[r2SCAN ΔSCF on HSE06+D3(BJ) geometries] amorphous HfO2 on monolayer WSe2, W atom (bonded to 5 Se at 2.49 to 2.54 Å and 1 W at 3.09 Å; 2.5 Å from the defect's centre; 3.1 Å into the monolayer WSe2 from the other interface) at a Se vacancy (charge -1; spin moment 1 μB; 1.6 Å into the monolayer WSe2 from the interface) in a stack (remark: atoms' shifts narrowly missed their lab check; one small model of the interface; the mean of any spin-split line): core-level W 4f binding-energy shift (relative to the same atom without the defect) = -0.71 eV